## Ta2Hf3Ge3 (P63/mcm)
r2SCAN results
abs. cross section per particle volume (small sphere in water, 400–700 nm): 13 μm²/μm³
abs. cross section per particle volume (small sphere in water, 700–1350 nm): 4.5 μm²/μm³

## Zn2Ni3As (R-3m)
r2SCAN results
abs. cross section per particle volume (small sphere in water, 400–700 nm): 18 μm²/μm³
abs. cross section per particle volume (small sphere in water, 700–1350 nm): 4.3 μm²/μm³